Calculated properties

With r2SCAN+rVV10, we obtain for the etch step (*O)(*Si)(*SiCl)SiCl + HCl(g) → (*O)(*Si)SiCl2 + *SiHCl (HCl breaking the Si-Si dimer bond; O inserted in one of its back bonds) on Si(100)-(2×1), with one Cl on each dimer atom (1.18 nm² cell) a zero-point correction to the adsorption energy before reaction of 0.02 eV and a zero-point correction to the reaction energy (from the separated reactants to the product) of 0.08 eV.